Simulation summary

* Li2ZnSnTe4 (space group I-42m): HSE06+D3 theoretical bandgap 1.43 eV
* Cd3ZnTe4 (space group P-43m): G0W0 with spin-orbit coupling theoretical bandgap 1.63 eV
* Li5Ni2CuN3 (space group Amm2): r2SCAN meta-GGA magnetic moment per atom 0.01 μB/atom
* zinc-blende SnC (space group F-43m): r2SCAN meta-GGA ΔEf 0.76 eV per atom
* NiVTe2 (space group Pmna): r2SCAN+rVV10 ρ 6.92 g/cm^3, ΔE vs. competing phases 13 meV atom⁻¹, cohesive energy Ec 4.12 eV per atom, electronic density of states at the Fermi level N(EF) 0.20 per eV per atom
* cubic CaSiO3 perovskite: HSE06 hybrid DFT theoretical smallest direct band-gap energy Eg,dir 6.93 eV
* Zr2V3Ru(10-13) slab (space group P63/mmc): r2SCAN meta-GGA γ_surf 2.41 J m⁻²
* La3Au3Bi4 (space group I-43d): r2SCAN meta-GGA shear modulus 36 GPa, tensile modulus 92 GPa